| compound | case | method | remark | result |
|---|---|---|---|---|
| freestanding ZrO2 membrane with (001) faces and 6 cation layers, derived from the polar oIII polymorph (Pca2_1) | polar c axis, 1×2 supercell, 1 F⁻ adsorbed on the positive surface and as many O replaced by F on the negative surface per 53 Å² cell | PBEsol on r2SCAN+rVV10 geometries | not checked against measurements; includes the effect of the field from its faces' net charge; rough, as the bare film leaves this phase | E(modified film + released H2O) − E(bare film + consumed HF), per pair of charges added to the faces -0.714 eV |
| isolated Al2O3(001) slab of 6 cation layers built from the θ phase (C2/m) | Miller-indexed on a 11.8 × 2.9 × 5.6 Å cell, 2×1 surface supercell, 1 × (1 O → 2 Cl) on each face per 34 Å² cell | r2SCAN on r2SCAN+rVV10 geometries | not checked against measurements | formation energy of the Cl-substituted slab from the clean slab and HCl with loss of H2O, per O replaced by 2 Cl (negative if favourable) -1.920 eV |
| freestanding HfO2 membrane with (101) faces and 8 cation layers, derived from the polar oIII polymorph (Pca2_1) | polar axis ∥ c, biaxial strain ε = +3%, 1 × (OH⁻ on the +P face, H⁺ on the −P face) added per 39 Å² surface cell | one-shot HSE06 on r2SCAN+rVV10 orbitals and geometries | not checked against measurements; the bare film is only metastable | total-energy change per pair of compensating surface charges, relative to the bare film, with H2O consumed (negative if favored) -2.460 eV |
| freestanding Hf0.5Zr0.5O2 membrane with (001) faces and 3 cation layers, derived from the polar oIII polymorph (Pca2_1) | [001] polar axis, Hf and Zr on alternating atomic planes, coverage per 26 Å² of 1 OH⁻ (positive face) and 1 H⁺ (negative face) | r2SCAN+rVV10 | not checked against measurements; the bare film is only metastable | total-energy change per pair of compensating surface charges, relative to the bare film, with H2O consumed (negative if favored) -3.560 eV |